First-principles data

compound  space group  system  theory  surface energy [J/m²]
Zn$_{2}$SiSe$_{4}$  #121  (1 0 1) face  r²SCAN+rVV10  0.44